When a (110)-oriented rock-salt MgO/CaO superlattice (alternating 2 and 2 cation planes, zero stress) is calculated with r²SCAN+rVV10 (remark: not checked against measurements), the energy relative to 0.5 rock-salt MgO + 0.5 rock-salt CaO is 194.8 meV per formula unit.